DFT results

When the bound I–vacancy pair, with the vacancy on the Si site, in cobalt monosilicide (P2₁3, cubic) (I with 7 Co and 6 Si neighbors) is calculated with r2SCAN meta-GGA (remark: not checked against measurements; the small cell strains the interstitial, raising its energy), the binding energy E_b between the vacancy and the I interstitial (zero-point vibrations omitted, positive if binding is favourable) is 8.62 eV and the binding energy E_b between the vacancy and the I interstitial (zero-point vibrations included, positive if binding is favourable) is 8.62 eV.
When the band of the bend of CH bonded to two C and Ru (mixed with the C-C stretch of CH bonded to two C and Ru; the highest in wavenumber of 6 such; 2 modes per cell) at the reacting site after the step RuCp2 → C10H9Ru* + H* (RuCp2 dissociates at a C-H bond of a ring) on pristine Ru(0001) (cell area 1.0 nm²) is calculated with DFT (PBEsol) (remark: such values missed their lab check in r2SCAN+rVV10; the product may have lower forms), the ω_harm (intensity-weighted mean) is 1394 1/cm.
When one impact of a neutral 5 eV Cl atom on Si(100)-(2×1), with one F on each dimer atom (incident along the normal, aimed at a point 0.1 Å from the highest Si atom, on a line that passes 0.59 Å from F 1.5 Å above the top and 0.10 Å from Si at the top, slab at 0 K) is calculated with r2SCAN molecular dynamics (remark: not checked against measurements; one trajectory, not a mean), the relaxed depth of the Cl that stays, relative to the highest host atom, positive downward is -1.9 Å, the count of broken slab bonds among the remaining atoms after relaxation is 1 and the number of new bonds in the slab between the atoms that remain, after relaxing is 0.00.
We ran r2SCAN+rVV10 on the reaction Si-N + H2 → Si-H + H-N of one molecule with one Si-N bond in amorphous Si4O5N2 (at one 1.71 Å bond picked as typical, with the attacked Si bonded to 1 O and 3 N, and the leaving N to 3 Si at angles of 113° and 119° to the bond, in the product) (remark: a learned potential made the glass; the attacked bond doesn't fully break) and found that its net charge on the attacked Si by Bader partitioning is 3.05 e, its QTAIM charge of the leaving N atom is -2.04 e, its AIM charge on the attacking hydrogen atom from the reactant molecule is -0.69 e and its q_Bader(transferred H) is 0.48 e.
We ran r2SCAN+rVV10//rev-vdW-DF2 on H₂O adsorbed on the Mo(321) surface at an ethylbenzene precoverage of 1.2 nm⁻² (1.67 nm² cell, PhEt: ethylbenzene) (remark: the same calculation in rev-vdW-DF2 missed its lab check on clean surfaces; the clean surface's cell may differ in width) and found that its ΔE_ads relative to the clean surface (positive = weaker adsorption) is 0.05 eV.
When an O atom (bonded to 1 Ga and 2 Zn at 1.81 to 1.93 Å) in amorphous Ga-Zn-O with Ga:Zn = 1:2 (defect-free, melt-quenched sample 6) is calculated with r2SCAN with semicore states (remark: such values missed their lab check; a learned potential made the glass; the sign means little, as η is near 1), the ¹⁷O NMR quadrupolar coupling parameter C_Q is 4.20 MHz.
When AlH(CH3)2 adsorbed on Al/Sc-terminated Al3Sc(111) precovered with 2.5 (MeCp) per nm² (surface cell area 2.03 nm²) is calculated with optB88-vdW//rev-vdW-DF2 (remark: the same calculation in rev-vdW-DF2 missed its lab check on clean surfaces; the surface itself rearranges; the layer rearranges into a higher form than its reference, and a lower one may exist; an adsorbed state may be short-lived; may include a further rebuilding of the surface; the clean surface's cell may differ in width), the ΔE_ads relative to the clean surface (positive = weaker adsorption) is 0.33 eV.
When a Zn atom (bonded to 4 O; 3.78 Å from the defect) at an O vacancy (charge 0; the missing O was bonded to 3 In and 2 Zn; nearest metals Zn at 1.6 Å, In at 1.9 Å, In at 2.4 Å, Zn at 2.4 Å and In at 2.7 Å) in amorphous In-Zn oxide (In:Zn = 1:2) is calculated with r2SCAN meta-GGA (remark: not checked against measurements; a learned potential made the glass; includes a lasting rearrangement of the glass; with the core hole its sign may differ), the initial-state Zn 1s core-level binding energy shift relative to the Zn average in the defect-free film is 0.01 eV and the initial-state ΔBE(Zn 1s) vs. the same atom without the defect is -0.02 eV.
When a 5-layer stack of MoSe₂ in AbA BcB CaC AbA CaC stacking (stacking listed bottom to top, anions in uppercase) is calculated with r2SCAN+rVV10 (remark: not checked against measurements), the E_CBM at wave vector 0.56 × ΓK w.r.t. the vacuum above the top surface is -4.149 eV, the share of the CBM partial charge density in layer 1 from the bottom is 24 %, the share of the CBM partial charge density in layer 2 from the bottom is 39 %, the share of the CBM partial charge density in layer 3 from the bottom is 25 %, the share of the CBM partial charge density in layer 4 from the bottom is 9 % and the share of the CBM partial charge density in layer 5 from the bottom is 3 %.
We ran DFT (PBEsol) on one Au atom adsorbed on the Ag(111) slab with an applied equibiaxial tensile strain of 1.5% (remark: the same calculation in r2SCAN+rVV10 missed its lab check on metal adatoms) and found that its ΔE_ads from the free atom (negative = exothermic) is -3.008 eV.
When an O atom (bonded to 1 In and 3 Zn at 2.02 to 2.23 Å) in amorphous In-Zn-O with In:Zn = 1:1 (defect-free, melt-quenched sample 6) is calculated with LAK on r2SCAN geometries (remark: such values missed their lab check; a learned potential made the glass), the ¹⁷O NMR quadrupolar coupling parameter C_Q is 3.02 MHz.
When a pair made of a nitrogen self-interstitial and a nitrogen self-interstitial in 2H-aluminum nitride (charge -1, C1 symmetry, atom: one of the defect's two N, with 1 N and 3 Al as neighbours) is calculated with r2SCAN meta-GGA (remark: the defect has a further local mode, which wasn't calculated), the Einstein wavenumber ν̃_E in the stiffest direction with the remaining atoms held fixed is 982 1/cm, the second-highest vibrational wavenumber from the single-atom partial Hessian (all other atoms frozen) is 740 1/cm and the single-atom vibrational frequency in the softest direction with all other atoms frozen is 521 1/cm.